Q: What does PBE give for a (100) slab of rutile (titanium dioxide) (13.9-Å-thick slab)?
A: The electron affinity is 5.39 eV.
Experiment gives TiO2 (rutile, P42/mnm) an electron affinity of 4 eV (single crystal, derived from Au barrier height, assuming effective mass 9 m0, Au Schottky barrier).

Task: estimate the PBE result for the (010) surface of CoCuGaAs in Pmn21 (17.3 Å film).
Answer: surface formation energy 1.48 J/m^2

Task: estimate the LDA result for a FePtNi2(110) slab in Pmmm, no. 47 (8.3-Å-thick slab).
Answer: magnetic moment 1.07 μB per atom

Q: What does PBEsol give for Zn at the Pd position (Zn_Pd) in PtPdSi in C2/m, no. 12 (substituted fraction x = 1/8)?
A: The substitution energy E_sub is 1.52 eV.

Q: What does PBEsol give for tetragonal γ-lithium aluminate?
A: The calculated widest DOS gap near the Fermi level EF is 4.634 eV and the calculated occupied-unoccupied gap is 4.634 eV.

Q: What does PBE give for C at the N position (C_N) (site 1 of 2) in β-silicon nitride (12.5% C doping)?
A: The calculated widest DOS gap near the Fermi level EF is 2.426 eV and the calculated occupied-unoccupied gap is 0.000 eV.
Measurements on undoped Si3N4 (amorphous) find a band gap of 5.0 eV (298 K).

Q: What does PBEsol give for rutile chromium dioxide in P4_2/mnm, no. 136?
A: The a is 4.397 Å, the c lattice constant is 2.890 Å, the mass density is 4.993 g/cm³, the mean nearest-neighbour distance is 1.886 Å and the shortest interatomic distance is 1.886 Å.
Measurements on it find a = 4.419, c = 2.915 Å (rutile) and a density of 4.8 g/cm³ (powder).

Task: estimate the PBE result for a PtSeTe(11-20) slab in P3m1, no. 156 (9.8-Å-thick slab) (remark: doubtful: it includes the strain energy of another functional's geometry).
Answer: surface formation energy 0.80 J/m^2